Simulation summary

According to SevenNet-l3i5 (machine-learned potential), W4MnFeB4 [P4/m] has a lowest optical phonon at the zone centre (negative if imaginary) of 99.52 cm⁻¹.
According to PBE, ordered Ba0.5Ca0.5ZrO3 [Cmmm] has a lowest optical phonon at the zone centre (negative if imaginary) of -122.8 cm⁻¹, a mean electronic relative permittivity of 4.777 and a long-wavelength refractive index (mean over directions) of 2.186.
According to PBEsol, Ge2Si [I-4m2] (+2% biaxial strain in the (001) plane) has a lowest optical phonon at the zone centre (negative if imaginary) of 80.34 cm⁻¹.
At the r²SCAN level, Zn3S2Se [P3m1] shows a lowest optical phonon at the zone centre (negative if imaginary) of 56.07 cm⁻¹.
At the PBEsol level, 2H-germanium carbide (at 1.5 GPa) shows a lowest optical phonon at the zone centre (negative if imaginary) of 149.7 cm⁻¹.
According to vdW-DF-cx, gallium nitride (+1.5% uniaxial strain along [11-20]) has a lowest optical phonon at the zone centre (negative if imaginary) of 133.8 cm⁻¹.
According to MACE-MPA-0 (machine-learned potential), Fe2Co21B6 [Fm-3m] has a lowest optical phonon at the zone centre (negative if imaginary) of 113.0 cm⁻¹.
According to PBE, Ni2CuSn [Amm2] has a lowest optical phonon at the zone centre (negative if imaginary) of 84.00 cm⁻¹.